Ag monomer on Hf(0001) by PBEsol => distance to the nearest Hf atom (at its lowest site) 2.81 Å, height above the clean surface's outermost atom (at its lowest site) 2.10 Å, magnitude of its Hirshfeld spin moment (at its lowest site) 0.00 μB, energy in the hcp hollow less that in the fcc hollow 0.057 eV
distorted, bare (100) slab of cubic TaN, Si atom (bonded to 2 H and N, and to N of the surface) of intact adsorbed trisilylamine, surface concentration Γ = 0.65 nm⁻² by RPBE ΔSCF on r2SCAN+rVV10 geometries (remark: not checked against measurements; the thin slab distorts; the surface is metastable, as it has a lower form; the slab is probably too thin, so it may be 0.4 eV off; at best metastable, as a reacted form is lower; a bond of the surface opens) => core-level Si 2p3/2 binding-energy shift (relative to Si bonded to 3 H and N in gaseous SiH3(NSi2H6), after adding the adsorbate-free surface's work function) -2.41 eV
zinc-blende Si0.5Ge0.5, interstitial vanadium atom, an ordered alloy, charge +2, spin 3/2, about Td symmetry, nucleus: V with 4 Si at 2.51 Å and 6 Ge at 2.81 to 2.82 Å, part of the defect and with the most spin by HSE06 (remark: not checked against measurements) => quadrupole coupling eQVzz/h of ⁵¹V 0.00 MHz
N_O defect near the interface between amorphous Al2O3 and the amorphous InGa3Zn2O8 beneath it, d = 5.2 Å from interface 1 into a-Al2O3, local coordination 4 × Al by HSE06 (remark: one site in one model) => net spin moment (charge state +5) 0.00 μB, length of the N atom's shortest bond, to O (charge state +5) 1.192 Å, intrinsic atomic orbital (IAO) charge of the N atom (charge state +5) 0.36 e
ZnSe (F-43m) at a substitutional I doping level of 3.4×10²⁰ cm⁻³ (Se-site dopant fraction x = 1.56%), periodic dopants in the neutral charge state, lattice vectors of the r2SCAN-relaxed undoped host, spin-orbit effects omitted by r2SCAN (remark: not checked against measurements) => calculated band gap of the undoped host 1.850 eV
gaseous SiMe(SH), name: methyl(sulfanyl)silicon by G0W0@ωB97X-D3(BJ)//ωB97X-D3(BJ) (remark: not checked against measurements) => binding energy of occupied level 8 (counted from the highest, with levels of like energy grouped) 22.4 eV, binding energy of occupied level 9 (counted from the highest, with levels of like energy grouped) 23.0 eV
monoclinic zirconia [P21/c], nearest-neighbor N(O)–Si(Zr) pair, ground-state configuration in each charge state by r2SCAN (remark: the supercell may bias an open shell's anisotropy; not checked against measurements) => lowest principal value of the elastic dipole (positive if it expands the crystal) (charge +2, Fermi level at the valence band top) -9.4 eV, middle principal value of the elastic dipole (positive if it expands the crystal) (charge +2, Fermi level at the valence band top) 2.2 eV, highest principal value of the elastic dipole (positive if it expands the crystal) (charge +2, Fermi level at the valence band top) 13.7 eV
bare, unpassivated (001) surface of the C54 polymorph of TiSi2, N atom (bonded to 2 C and Si; one of 3 alike) of intact adsorbed SiH(NMe2)3, surface concentration Γ = 0.64 nm⁻² by r2SCAN on r2SCAN+rVV10 geometries (remark: the thin slab distorts; the surface is metastable, as it has a lower form) => Bader charge of N (ground state) -1.58 e, range of the initial-state N 1s shifts over the like atoms (highest less lowest) 0.43 eV
Si3H8 adsorbate on Si-terminated NbSi2(10-12) bearing 16.3 F atoms nm⁻², slab area 1.53 × 10⁻¹⁴ cm² per cell by rev-vdW-DF2 (remark: the surface itself rearranges; the layer rearranges into a lower form than its reference; it may split as it lands; the layer has a lower arrangement that the search missed; may include a further rebuilding of the surface) => shortest bond from adsorbate H to surface Si 1.73 Å, longest Si-H bond length within the adsorbate 1.61 Å, Si-Si bond length within the adsorbate 2.35 Å
magnesium aluminate spinel [Fd-3m], Ta(Mg) center by DD-RSH-CAM => emission width at 300 K (hole capture at charge +2) 0.90 eV
Ni(111) with an adatom, reaction Ni* + Hhfac(g) → Ni(hfac)(g) + 0.5 H2(g) at the added Ni atom (originally bonded to 3 Ni), periodic surface cell, 1.30 nm² in area by RPBE//r2SCAN+rVV10 (remark: not checked against measurements) => overall reaction energy per atom removed 0.93 eV
otherwise H-covered Si(001) with a (2×1) reconstruction, reaction Ga(CH3)3(g) → Ga(CH3)2* + CH3* (dissociative adsorption) at neighbouring atoms of two dimers in one row (bare Si and bare Si), slab model with a 2.36 nm² lateral cell by r2SCAN+rVV10 (remark: this method missed its lab check on barriers; no saddle was found; the barrier from the intact adsorbed state is unknown) => activation barrier (from the start of the path) 0.00 eV
HfF4(100), ligand transfer F* + SiCl4 → Cl* + SiFCl3, which hands Cl to a top Hf atom (originally bonded to 6 F; already with 2 Cl in place of as many F), periodic surface cell, 1.52 nm² in area by transition-state theory on ωB97M-V//r2SCAN+rVV10 (remark: r2SCAN+rVV10 missed its lab check on barriers) => log10 of the rate of crossing the barrier in s⁻¹ (from the gas at 1 Torr, per free site, 150 °C) -11.1, log10 of the rate of crossing the barrier in s⁻¹ (from the gas at 1 Torr, per free site, 250 °C) -9.0, log10 of the rate of crossing the barrier in s⁻¹ (from the gas at 1 Torr, per free site, 350 °C) -7.5, log10 of the rate constant of crossing the barrier in s⁻¹ (from the adsorbed state, 150 °C) -4.1, log10 of the rate constant of crossing the barrier in s⁻¹ (from the adsorbed state, 250 °C) -1.3, log10 of the rate constant of crossing the barrier in s⁻¹ (from the adsorbed state, 350 °C) 0.6
gaseous Mo(Me-amd), name: (N,N'-dimethylacetamidinato)molybdenum by G0W0@ωB97X-D3(BJ)//ωB97X-D3(BJ) (remark: not checked against measurements) => binding energy of occupied level 1 (counted from the highest, with levels of like energy grouped) 5.7 eV, binding energy of occupied level 2 (counted from the highest, with levels of like energy grouped) 6.9 eV, binding energy of occupied level 3 (counted from the highest, with levels of like energy grouped) 7.6 eV, binding energy of occupied level 4 (counted from the highest, with levels of like energy grouped) 7.6 eV, binding energy of occupied level 5 (counted from the highest, with levels of like energy grouped) 7.9 eV, binding energy of occupied level 6 (counted from the highest, with levels of like energy grouped) 7.9 eV
bare Co(0001), ordered monolayer of the phosphonic acid C18H39O3P (R-PO(OH)2 → RPO3H* + ½ H2, R = octadecyl), 3.17 molecules per nm², 1 per cell by rev-vdW-DF2 (remark: not checked against measurements; uncertain by about 0.2 μB) => change in the ferromagnetic slab's spin moment on coating 0.1 μB per molecule
amorphous In-Ga oxide (In:Ga = 3:1), O atom (neighbours Ga at 1.85 Å (which has 5 O), In at 2.11 Å (6 O), In at 2.21 Å (7 O), In at 2.26 Å (5 O)), defect-free, quenched sample 8 by HSE06 ΔSCF on r2SCAN geometries (remark: not checked against measurements; a learned potential made the glass) => core-level O 1s binding-energy shift (relative to its element's mean in the defect-free film) 0.28 eV
β-Si3N4(0001) (NH2: 6.0/nm², NH: 6.0/nm²), reaction N-H* + B(OiPr)3 → N-B(OiPr)2* + iPrOH (first ligand exchange), simulation box cross-sectional area: 1.50 nm2 by transition-state theory on HSE06-D3(BJ)//r2SCAN+rVV10 with a ωB97M-V cluster correction (remark: r2SCAN+rVV10 missed its lab check on barriers; a higher saddle may lie on the way) => log10 of the rate constant of crossing the barrier in s⁻¹ (from the adsorbed state, 100 °C) -6.3, log10 of the rate constant of crossing the barrier in s⁻¹ (from the adsorbed state, 200 °C) -2.3, log10 of the rate constant of crossing the barrier in s⁻¹ (from the adsorbed state, 300 °C) 0.3, log10 of the rate constant of crossing the barrier in s⁻¹ (from the adsorbed state, 400 °C) 2.1
amorphous indium-gallium oxide (1:1 In:Ga), Ga atom (bonded to 4 O at 1.80 to 1.92 Å), sample 6, generated by quenching, no defect introduced by HSE06 on r2SCAN geometries (remark: such values missed their lab check; a learned potential made the glass; the sign means little, as η is near 1) => quadrupole coupling C_Q of ⁷¹Ga -27.3 MHz
wurtzite aluminum nitride [P63mc], nearest-neighbor Mg(Al)–H(i) pair, charge -1, spin 1/2, about Cs symmetry, nucleus: N with 4 Al at 1.89 to 1.92 Å, 2.32 Å from the atom with the most spin by PBEsol on HSE06 geometries (remark: this charge is never the stable one) => isotropic ¹⁴N hyperfine coupling a 7.62 MHz, axial ¹⁴N hyperfine coupling b (A∥ = a + 2b) 2.84 MHz, quadrupole coupling eQVzz/h of ¹⁴N 0.04 MHz, net spin on the atom (in its Voronoi cell) 0.054 electrons
the product complex of the gas-phase ligand exchange Pt(CH3)2(cod) + AlH(CH3)2 → PtH(CH3)(cod) + Al(CH3)3, singlet; cod: 1,5-cyclooctadiene by ωB97X-D3(BJ) => Pt-C distance (bond that the reaction breaks) 3.27 Å, Pt-C Mayer bond order (bond that the reaction breaks) 0.06, Al-H distance (bond that the reaction breaks) 1.98 Å, Al-H Mayer bond order (bond that the reaction breaks) 0.27, Pt-H distance (bond that the reaction forms) 1.61 Å, Pt-H Mayer bond order (bond that the reaction forms) 0.67
C-type yttrium oxide, nearest-neighbor Al(Y)–O(i) pair, charge +2, C1 symmetry, local vibrational mode: the 2nd highest of 3 by r2SCAN => angle of the motion from a ⟨110⟩ direction (for the defect's O) 4 degrees
anatase titanium dioxide [I41/amd], Mn(Ti) center, spin magnetic moments of 4 and 5 μB in charge states -1 and -2, respectively by HSE06 (remark: the carrier changes its orbital on the way; such barriers missed their lab check, and real ones can be far lower) => classical capture barrier from the configuration-coordinate curves (electron capture at charge -1) 0.12 eV
baddeleyite-type hafnium oxide, nearest-neighbor Ca(Hf)–Cu(i) pair, charge +2, spin 1/2, about C1 symmetry, nucleus: O with 2 Hf at 2.07 to 2.10 Å, 1 O at 2.30 Å and 1 Ca at 2.37 Å, with the most spin by HSE06 => net p spin on the atom (in its PAW sphere) 0.453 electrons
reaction Rh(EtCp)(chd)* + O* → Rh(cyclo[CH2CHCHCHCHCH])(EtCp)* + OH* on Rh(111) precovered with 7.6 O per nm², 1.57 nm² cell, chd: 1,3-cyclohexadiene by harmonic transition-state theory on RPBE//rev-vdW-DF2 (remark: the layer rearranges into a lower form than its reference; includes a transfer of charge that depends on the cell, and is probably overstated; the layer has a lower arrangement that the search missed; the search may have missed a lower arrangement of the layer; may be too fast, as any rise to the separated fragments isn't counted) => log10 of the forward rate constant in s⁻¹ (200 °C, per site at unit coverages) 5.7, log10 of the forward rate constant in s⁻¹ (300 °C, per site at unit coverages) 6.9, log10 of the forward rate constant in s⁻¹ (400 °C, per site at unit coverages) 7.8
slab model of the monoclinic HfO2 (001) surface (P21/c, free-standing, 6 cation layers), 2x1 cell, bare film, La-doped at 2 Hf sites with 1 O vacancy, cell area 53 Å², dopants in the 2nd cation layer by r2SCAN+rVV10 (remark: not checked against measurements) => mean change on doping in the bond vectors of cation layer 1 (counted from the face near the dopants) 0.50 Å, mean change on doping in the bond vectors of cation layer 2 (counted from the face near the dopants) 0.58 Å, mean change on doping in the bond vectors of cation layer 3 (counted from the face near the dopants) 0.14 Å, mean change on doping in the bond vectors of cation layer 4 (counted from the face near the dopants) 0.05 Å, mean change on doping in the bond vectors of cation layer 5 (counted from the face near the dopants) 0.02 Å, mean change on doping in the bond vectors of cation layer 6 (counted from the face near the dopants) 0.01 Å
[Ce(C4H4O6)(OH)(H2O)4]⁺ cation in water, dodecahedral, singlet, ligand bound by 1 alcohol OH and 2 carboxyl O, protonated at alcohol O and coordinated alcohol O; ligand, in any protonation state: L-tartrate by ωB97M-V/SMD//B3LYP-D4 with no outer waters => lowest Wiberg bond order from Ce to the ligand's carboxyl O 0.60, highest Wiberg bond order from Ce to the ligand's carboxyl O 0.68, Wiberg bond order from Ce to the ligand's alcohol OH 0.30, Wiberg bond order from Ce to hydroxide 1.30, lowest Wiberg bond order from Ce to water 0.34, highest Wiberg bond order from Ce to water 0.36
amorphous InGaZnO_x (In/Ga/Zn molar ratio 3/1/1), O atom (bonded to 3 In and 1 Ga; 3.11 Å from the defect) at an O vacancy (charge 0; the missing O was bonded to 1 In and 2 Ga; nearest metals In at 1.5 Å, Ga at 1.6 Å, Ga at 2.4 Å, Zn at 2.7 Å and In at 3.4 Å) by HSE06 on r2SCAN geometries (remark: such values missed their lab check; a learned potential made the glass) => quadrupole coupling C_Q of ¹⁷O 3.85 MHz
Ge(110), with one H on each top Ge atom, after adsorbing 8.8 H per nm², 1.36 nm² cell by r2SCAN+rVV10 (remark: a rebuilt layer, which a real surface needn't reach; this method missed its lab check on level shifts) => shift of the vacuum level from the unmodified surface (against the potential deep in the slab) 0.06 eV
ordered ZnSe0.25S0.75 [P-43m], C(i) center, ordered alloy, elemental reference states for all atomic chemical potentials by rev-vdW-DF2 with HSE06 band edges (remark: a lower state may be missing; not checked against measurements) => formation energy with Fermi level in mid gap 5.07 eV, most stable charge with Fermi level in mid gap 0.00 e
N_O substitutional defect near the SiO2/GaN interface, polar-face model, SiO2/GaN interface #2 (N-polar, (000-1)), 1.2 Å on the amorphous SiO2 side, bonded to 2 Si by TASK (remark: one site in one model; includes a wider rearrangement of the stack; not converged with the cell's size; the same calculation in HSE06 missed its lab check) => effective correlation energy U (charge +2) 1.10 eV, effective correlation energy U (charge +1) 1.78 eV, effective correlation energy U (charge 0) -0.58 eV
interstitial Si near the interface of Si4O5N2 on Si(001), on the amorphous Si4O5N2 side of interface 1 at 0.3 Å, 1 N + 3 Si neighbours in the +2 state and 1 O + 2 Si in the -2 state by HSE06 (remark: one site in one model; one charge is only metastable; includes a wider rearrangement of the stack; the defect moves or rebonds away from this site; not converged with the cell's size; this method missed its lab check) => transition level above valence band of amorphous Si4O5N2 (+1/0) 1.33 eV, transition level below conduction band of amorphous Si4O5N2 (+1/0) 4.67 eV
4H-silicon carbide, Pd(Si) center, 4H polytype, charge 0, spin 1, on the hexagonal site of Si, about Cs symmetry, nucleus: C with 4 Si at 1.87 to 1.89 Å, 4.79 Å from the atom with the most spin by PBEsol on HSE06 geometries (remark: the ground state is unsure) => isotropic ¹³C hyperfine coupling a 5.53 MHz, axial ¹³C hyperfine coupling b (A∥ = a + 2b) 1.29 MHz, net spin on the atom (in its Voronoi cell) 0.024 electrons